{"formula": "orthorhombic CaNi₂Cl₆", "sg": "Fddd, #70", "xc": "r2SCAN+U", "volume [Å³ per atom]": 22}
{"formula": "K2Cd2Te3", "sg": "Cmc21", "xc": "DFT (r2SCAN)", "volume [Å³ per atom]": 38}